| compound | method | remark | lg(k_fwd/s⁻¹) at 200 °C | lg(k_fwd/s⁻¹) at 300 °C | lg(k_fwd/s⁻¹) at 400 °C | log10 of the reverse rate constant in s⁻¹ at 300 °C, per site at unit coverages | common logarithm of the reaction probability per molecule striking the surface from the gas at 300 °C |
|---|---|---|---|---|---|---|---|
| scission of surface-bound Al(CH₃)₂Cl into surface-bound Al(CH₃)Cl and CH₃ on Mo(111) | harmonic transition-state theory on optB88-vdW//rev-vdW-DF2 | the same calculation in rev-vdW-DF2 missed its lab check on barriers | 7.0 | 7.9 | 8.5 | 8.5 | 0.0 |